DFT results

Crystal; Space group; System; Functional; Zero-phonon transition energy for hole capture by the q = 0 defect [eV]; Relaxation energy for hole capture in charge state 0 [eV]
GaAl2P3; Cc; P_i defect; r2SCAN with HSE06 band edges; 1.18; 0.95